Simulation summary

Crystal	Space group	System	Theory	Remark	Result
HfZrO4	Pc	La on Zr's site next to interstitial H, an ordered alloy, in its lowest form at each charge	HSE06	not checked against measurements	relaxation volume in charge state 0 14.5 Å3; biaxial strain coefficient of the formation energy, (001) plane, tensile strain positive, charge state q = 0 -276 meV/%; strain derivative of the defect formation energy under uniaxial tension along [100], charge state 0 -81 meV/%
surface obtained by adsorbing 5.5 HCl per nm² on the bare (001) face of anatase TiO2	-	removal of one surface atom as TiCl4(g), surface area of 1.28 nm² per cell	rev-vdW-DF2//r2SCAN+rVV10	not checked against measurements; a rebuilt layer, which a real surface needn't reach; an upper bound; the starting surface has a lower form	lowest removal energy found among the sites, with any ligands supplied by the surface 2.92 eV
zinc-blende AlP	-	ruthenium substituting for aluminum (Ru_Al), +1 charge state, 1 × 10²⁰ defects per cm³, excluding phonon scattering by free carriers	HSE06 (partly with r2SCAN force constants) + T-matrix and Boltzmann transport	the same calculation in r2SCAN missed its lab check on dopants that give free carriers	LTC at room temperature with the defect modelled solely by its mass difference ΔM 50.5 W/m·K
monoclinic HfO2	#14	tantalum–indium defect pair (Ta_Hf–In_Hf), charge -1, spin 1/2, about C1 symmetry, nucleus: In with 7 O at 2.11 to 2.41 Å, part of the defect, 3.27 Å from the atom with the most spin	r2SCAN on HSE06 geometries	-	CQ(¹¹⁵In) 76.4 MHz; local spin population from Voronoi analysis 0.007 electrons
cleavage of the Ti–O bond by aqueous F⁻ in the Ti(OH)3-OTi(OH)3 cluster model of TiO2	-	with 3 extra explicit water molecules and 1 M etchant, route where the new group first attaches to the metal	ωB97M-V/SMD//B3LYP-D4	this method missed its lab check; the change with temperature is unreliable; the metal has fewer neighbors than in many solids, so may react far more easily than its film; the metal may hold too few waters; ωB97M-V's barriers on metals are below measured ones; forms with a further bridge, which can be much lower, were left out	Gibbs free energy barrier at 80 °C (largest rise from the reactants or any preceding minimum) 40.0 kJ mol⁻¹; common logarithm of the transition-state theory (TST) rate per bond per second in 1 molar etchant at 80 °C 6.9
bare Mo(110) surface	-	band of the symmetric Mo-O stretch of OH bonded to three Mo (one mode per cell) at the reacting site after the step H2O → OH* + H* (H2O dissociates at a bond to H), in-plane cell area of 1.1 nm²	PBEsol	not checked against measurements; the product may have lower forms	IR intensity per cell with the field normal to the surface 0.4 km/mol
HfN	#225	silicon on a nitrogen site at a coherent twin boundary on (111) passing through the cation plane	r²SCAN	-	Bader charge on Si at the site closest to the fault plane -1.76 e; nearest-neighbour distance of Si at the site closest to the fault plane 2.411 Å; silicon Bader net charge away from the fault (bulk-like site) -1.82 e; nearest-neighbor distance of Si far from the fault 2.401 Å; relaxation volume Ω_rel in the bulk-like region distant from the fault 13.6 Å3
monoclinic HfO2 (P21/c) alloyed with Y and Nb at 6.25% and 6.25% of the metal sites, respectively	-	coherent with the (001) plane of the polar phase at -2% biaxial strain, in its own most stable orientation, one SQS supercell (Hf28Y2Nb2O64)	LDA	not checked against measurements	total energy relative to the ferroelectric orthorhombic (Pca2_1) film -31.7 meV per formula unit
Ta(110) clean surface	-	reaction NMe2* + H* → HNMe2 (ligand's removal by adsorbed hydrogen; following HNMe2 → NMe2* + H*), A = 1.23 nm² per surface cell	r2SCAN+rVV10	not checked against measurements	ΔE_rxn (separated products) 2.71 eV; E_rxn, adsorbed final state, no desorption 1.27 eV; product desorption energy 1.43 eV
Cu	#225	gold as a solute on the (111) face, unreconstructed stepped (332) surface with 11.7 Å wide terraces separated by close-packed, {111}-microfaceted B steps, one Au every 7.6 Å along the step direction	r2SCAN+rVV10 on rescaled PBEsol geometries	this method missed its lab check	step-edge binding energy Eb (most favourable terrace site to most favourable step site, positive for attraction to the step) 0.06 eV; change in step line energy upon Au segregation from the terrace to the step edge -8 meV/Å; log₁₀ of the step/terrace Boltzmann population ratio per site at 25 °C (lowest-energy site of each, dilute limit) 1.0; log₁₀ of the step/terrace Boltzmann population ratio per site at 200 °C (lowest-energy site of each, dilute limit) 0.6; log₁₀ of the step/terrace Boltzmann population ratio per site at 400 °C (lowest-energy site of each, dilute limit) 0.4
the reaction SiClI* → SiI* + Cl* on Si-terminated Mo5Si3(110)	-	-	rev-vdW-DF2	not checked against measurements	reaction energy for separately adsorbed reactants and products -0.37 eV
rock salt AlN with Sr on 4.17% of the cation sites and Ti on 4.17% of the cation sites	-	stress-free, one quasi-random Al44Sr2Ti2N48 cell	PBEsol	the same calculation in r2SCAN+rVV10 missed its lab check	relative energy (wurtzite phase = 0) 259.0 meV per formula unit
isolated Mo adatom on strained Au(111) (in-plane εxx = εyy = −3%)	-	-	r2SCAN+rVV10	-	shortest distance to an Au atom at the transition state of the lowest-barrier hop 2.71 Å; elevation above the unadsorbed surface's outermost atom at the activated state of the easiest hop 2.13 Å; Bader charge at the saddle point of the lowest-barrier hop 0.71 e; absolute Hirshfeld spin moment of the adatom at the saddle point of the easiest hop 4.24 μB
oxygen interstitial (O_i) in the vicinity of the interface between HfO2/SiO2 and Si0.5Ge0.5(001) coherently strained to silicon	-	a-SiO2 region, 0.8 Å from interface 1 (top face of Si0.5Ge0.5(001) facing SiO2), 2×Si at q = 0, 2×Si at q = -2	HISS	one site in one model; shallow levels aren't counted; its rebonding leaves an atom further out short of a bond	equilibrium charge state with EF = E_VBM of Si0.5Ge0.5 0.00 e; thermodynamically stable charge state at EF = E_CBM in Si0.5Ge0.5 -1 e
InGaZnO4	P2/m	Si on Ga's site next to Zn on Ga's site, with its cations ordered, net spin 1 μB at charge +1 and 0 μB at charge 0	HSE06	such energies were too low in their lab check	Eem^vert (e⁻ capture, initial q = +1) 1.58 eV; vertical photoionization energy for hole emission from charge state +1 1.44 eV
amorphous Ga-Zn oxide (Ga:Zn = 1:1)	-	Ga atom (with a share of the trapped electrons; neighbours O at 1.86, 1.93 and 2.02 Å; nearest metal Zn at 2.50 Å; 3.48 Å from the defect) at interstitial H (charge -1; as a hydroxyl; nearest metals Zn at 2.4 Å, Zn at 2.4 Å, Zn at 2.6 Å, Zn at 2.7 Å and Zn at 3.2 Å)	r2SCAN ΔSCF	not checked against measurements; a learned potential made the glass; metals trap two of the electrons; includes a lasting rearrangement of the glass; without the cell's charged background, about 0.2 eV higher per unit of positive charge	Ga 2p core-level binding energy shift relative to the Ga average in the defect-free film -0.87 eV
Al2SbAs	#115	nickel interstitial (Ni_i), ordered alloy	r2SCAN+rVV10	-	closest nickel–aluminum distance, charge state +2 2.69 Å
atomic I adsorbed on Ru(0001) precovered with 1.3 dmbd per nm²	-	1.59 nm² cell, dmbd: 2,3-dimethylbutadiene	rev-vdW-DF2	-	nearest surface Ru distance from adsorbate I 2.70 Å
AlN	-	vacancy–zinc defect pair (V_N–Zn_Al), charge -1, spin 1/2, about Cs symmetry, nucleus: Al with 3 N at 1.90 to 1.94 Å, 3.11 Å from the atom with the most spin, mean of 2 alike	HSE06	the isotropic part lacks core polarization	a_iso(²⁷Al) 144 MHz; ²⁷Al dipolar hyperfine coupling b (A∥ = a_iso + 2b) 15.3 MHz
clean rutile SnO2(110)	-	ordered monolayer of the sulfonic acid C4H10O3S (R-SO3H → RSO3* + H*, R = butyl, H* on a surface anion), 4.66 molecules per square nanometre, with 2 in the computational cell	optB88-vdW on rev-vdW-DF2 geometries	not checked against measurements; sensitive to the slab's thickness; not every molecule is bonded to the surface	energy of reaction per attached molecule starting from the unfunctionalised substrate and the gas (negative if downhill) -2.59 eV
free monolayer of h-BN	-	one impact of a neutral 15 eV Ar atom, incident along the normal, aimed at a point 0.1 Å from the middle of the widest gap between the top atoms, on a line that passes 1.35 Å from N at the top and 1.38 Å from B at the top, slab at 0 K	r2SCAN molecular dynamics	one trajectory, not a mean	maximum depth d_max of Ar below the topmost host atom (negative above it) -1.10 Å; minimum projectile–B distance along the trajectory 2.00 Å; minimum projectile–N distance along the trajectory 2.07 Å; energy of the most energetic B recoil in the target 1.11 eV; energy of the most energetic N recoil in the target 1.95 eV
gas-phase dissociative ionization e⁻ + MoCl4(thf)2 → MoCl4(thf)⁺ + THF + 2 e⁻	-	thf: tetrahydrofuran	PBE0-D3(BJ)//ωB97X-D3(BJ)	not checked against measurements	0 K thermochemical threshold energy 8.66 eV
amorphous gallium-zinc oxide (1:2 Ga:Zn)	-	O atom (bonded to 1 Ga and 2 Zn; 3.04 Å from the defect) at an O vacancy (charge 0; the missing O was bonded to 2 Ga and 2 Zn; nearest metals Ga at 1.5 Å, Zn at 1.5 Å, Ga at 1.9 Å, Zn at 2.9 Å and Ga at 3.5 Å)	LAK on r2SCAN geometries	such values missed their lab check; a learned potential made the glass	¹⁷O quadrupolar coupling constant C_Q 3.00 MHz
cubic TiSrO3	-	manganese substituting for titanium (Mn_Ti)	r²SCAN	this charge state isn't settled	closest manganese–oxygen distance, charge state +3 1.81 Å; off-centre displacement of the Mn atom at charge +3 0.01 Å
RuF5 adsorbed on Ru/Si-terminated CsCl-type RuSi(110) precovered with 7.2 CH3 per nm²	-	in-plane cell area 0.97 nm²	r2SCAN+rVV10//rev-vdW-DF2	the same calculation in rev-vdW-DF2 missed its lab check on clean surfaces; the surface itself rearranges; the layer rearranges into a higher form than its reference, and a lower one may exist; an adsorbed state may be short-lived	weakening of adsorption relative to the clean surface (positive if weaker) 1.10 eV
vapor-phase ligand metathesis of Ta(CH3O)5 with Zn(C2H5)2 giving Ta(C2H5)(CH3O)4 and Zn(C2H5)(CH3O)	-	-	PW6B95-D3(BJ)//ωB97X-D3(BJ)	not checked against measurements	enthalpy change of the reaction at 298 K 74.3 kJ mol⁻¹
gas-phase formation of Hf(SiCl3)I3 and SiCl3I from HfI4 and Si2Cl6 by silylation	-	-	ωB97X-D3(BJ)	an atom bridges the metal and another atom in the product	distance between the newly bonded Hf and Si atoms in the first product 2.63 Å; Mayer bond order of the new Hf-Si bond in the first product 0.79; net atomic charge of Hf in the first product by Hirshfeld partitioning 0.35 e
bixbyite In2O3	#206	nitrogen–nitrogen defect pair (N_O–N_O), charge +1, C2 symmetry, atom: one of the defect's two N, with 1 N, 3 In and 1 O as neighbours	r²SCAN	-	largest eigenvalue of the on-site force-constant matrix (all other atoms held fixed) 27.8 eV/Å²; self-force constant along the middle principal axis with the rest of the lattice frozen 9.83 eV/Å²; on-site IFC (softest axis, other atoms fixed) 9.60 eV/Å²
interstitial hydrogen in amorphous indium aluminum zinc oxide (In:Al:Zn = 3:1:2)	-	site-averaged, Fermi level at the conduction band minimum (n-type limit), ½H2 reference	HISS	a learned potential made the glass; not checked against measurements	defect formation energy E^f[X^q] for q = +1 -0.39 eV; formation energy E_form at net charge -1, using only hydride-type structures at net charge -1 0.73 eV
first transition state in the aqueous cleavage of the Si-N bond of Si(SiH3)3-NHSiH3 (a cluster model of silicon-rich nitride) by HF	-	3 further explicit waters, etchant at 1 mol/L, associative path; at this point: Si-F forms	B3LYP-D4/C-PCM	-	Si–N(leaving group) distance 1.873 Å; unsigned wavenumber of the imaginary mode 109 cm^-1; bond-forming Si–F distance 2.181 Å; entering group–reaction centre–leaving group angle 79 deg
AlV2C	#194	nickel interstitial (Ni_i)	PBEsol on r2SCAN geometries	not checked against measurements	E_sol(Ni) vs. bulk Ni 1.43 eV
Ir(hfac)(CO)2* → Ir(hfac)(CO)* + CO* on Ir(211) at 7.7 O per nm² precoverage	-	1.82 nm² cell, hfac: hexafluoroacetylacetonate	RPBE//rev-vdW-DF2	the barrier may be far too high, as the path may not begin at the reactant's lowest pose; it binds differently on the clean surface	transition-state destabilisation relative to the clean surface, both energies referenced to the gas (positive = less stable) 3.76 eV